First-principles data

At the r²SCAN+rVV10 level, ClRhTe in C2/m, no. 12 (for T = 600 K) shows a median speed (heat carriers along the worst direction) of 0.76 km/s and a median lifetime (heat carriers along the worst direction) of 15 ps.

At the r²SCAN level, La$_2$NiSb$_4$ in P-4m2, no. 115 shows a resistivity at 300 K (a) of 27 μΩ cm and a resistivity at 300 K (c) of 400 μΩ cm.